Calculated properties

* ZrNbP (Pnma): r²SCAN root-mean-square displacement of Zr along one axis at 298 K 0.059 Å, root-mean-square displacement of Nb along one axis at 298 K 0.053 Å, root-mean-square displacement of P along one axis at 298 K 0.063 Å
* Ba3Ag2Zn2P4 (P-3m1): r2SCAN+rVV10 root-mean-square displacement of Ba along one axis at 298 K 0.093 Å, root-mean-square displacement of Ag along one axis at 298 K 0.097 Å, root-mean-square displacement of Zn along one axis at 298 K 0.114 Å, root-mean-square displacement of P along one axis at 298 K 0.095 Å